Ba2PbBr3I3 (space group P-62m) | LDA (remark: doubtful: it includes the strain energy of another functional's geometry) | BaBrI–PbBrI mixing energy (P-62m endmembers as reference) 9.709 meV per atom